Computed values

Sr$_2$CoNbO$_6$ (Fm-3m) by vdW-DF3-opt2 (remark: doubtful) -> direction-averaged hole mass m$_h$ (harmonic mean) 2.990 m₀
beta-SnS (Cmcm) by HSE06 -> theoretical E$_g$^dir 1.229 eV, direction-averaged hole mass m$_h$ (harmonic mean) 0.136 m₀; vs measured: SnS (orthorhombic, Pnma): smallest direct gap = 1.3 eV, hole mass = 0.95 m_e (density-of-states)
AlTaO4 (P21/c) by r2SCAN -> mean bond length between the Al site and its 8 nearest neighbours 2.204 angstrom
C$_6$H$_{11}$Cl$_3$O$_2$ (P2$_1$/c) by HSE06+D3 -> shortest O–neighbor distance in the first coordination shell 0.979 angstrom, distance from O to its farthest first-shell neighbor 0.988 angstrom
CuZr (Cm), [001] axis strained uniaxially by -1.5% by r2SCAN -> density of states within about 0.2 eV of the Fermi energy 0.878 states/eV per atom, strain energy 0.906 meV per atom, axial stress under uniaxial loading (tensile positive) -1.003 GPa
Au2SnSb (Fd-3m) by r2SCAN -> formation energy -0.07 eV/atom
FeCo$_2$Pd (P3m1) by PBEsol -> orbital contribution to the magnetic moment of the most magnetic element 0.080 μ_B, elastic stiffness c11 307.2 GPa, elastic stiffness c12 190.0 GPa, elastic stiffness c13 132.8 GPa, elastic stiffness c33 364.9 GPa, elastic stiffness c44 -1.17 GPa
barium zinc tungstate (Fm-3m) by vdW-DF3-opt2 -> theoretical E$_g$^dir 3.084 eV